DFT results

[HISS] monoclinic HfO2 [P21/c], Mg on Hf's site next to interstitial H, net spin 0 μB at charge +1 and 1 μB at charge 0 (remark: one charge is never the lowest (negative U); one vibration describes it poorly; from an extrapolated curve; such barriers missed their lab check, and real ones can be far lower): classical electron trapping barrier from configuration-coordinate potential energy curves, defect charge +1 before capture = 0.00 eV, Marcus barrier height for electron trapping at the defect with charge +1 = 0.01 eV
[harmonic transition-state theory on r²SCAN+rVV10//rev-vdW-DF2] formation of Al(CH3CH(CH2)CH3)2* and F* from Al(CH3CH(CH2)CH3)2F* on the NiAl(100) slab terminated by Al atoms (remark: the same calculation in rev-vdW-DF2 missed its lab check on barriers): log10 of the forward rate constant in s⁻¹ at 200 °C = 6.5, log10 of the forward rate constant in s⁻¹ at 300 °C = 7.6, log10 of the forward rate constant in s⁻¹ at 400 °C = 8.4, lg(k_rev/s⁻¹) at 300 °C, site-normalised, unit coverages = 7.8, log10 of the probability of reaction per surface impingement from the gas at 300 °C = 0.0
[r²SCAN] PtAl2 [Fm-3m], vacancy-mediated Ti diffusion, replacing aluminum, with an aluminum-site vacancy as its partner (remark: not checked against measurements; activation energies built on it missed their lab check): migration barrier in all three dimensions = 1.18 eV, highest saddle-point energy for solute jumps, relative to the most stable solute–vacancy pair = 1.05 eV
[HSE] diamond cubic Si [Fd-3m], complex of substitutional Au and interstitial vanadium, M_tot = 1 μ_B at q = +1, M_tot = 2 μ_B at q = 0 (remark: may be a broken-symmetry spin state): ΔQ (+1/0) = 1.53 amu^½ Å, largest atom displacement on changing charge state, +1/0 = 0.08 angstrom